Calculated properties

| Compound | Case | Functional | Remark | Result |
|---|---|---|---|---|
| the aqueous cleavage of the Si-O bond of Si(OH)3-OSn(OH)3 (a cluster model of a silicate of Sn) by HF | 3 further explicit waters, etchant at 1 mol/L, associative path | LC-ωPBE-D3(BJ)/SMD//B3LYP-D4 | this method missed its lab check; the change with temperature is unreliable; the metal has fewer neighbors than in many solids, so may react far more easily than its film; the metal may hold too few waters; forms with a further bridge, which can be much lower, were left out | per-bond log10 TST rate (rate in s⁻¹) for 1 M etchant at T = 80 °C 3.4 |
| Gd-doped monoclinic Hf0.5Zr0.5O2 (P21/c) with Gd on 6.25% of cation sites and charge-compensating vacancies on 1.56% of O sites | stress-free, one quasi-random Hf15Zr15Gd2O63 cell | r2SCAN+rVV10 | - | density 7.904 g cm⁻³; effective polar-mode frequency 342 cm⁻¹ |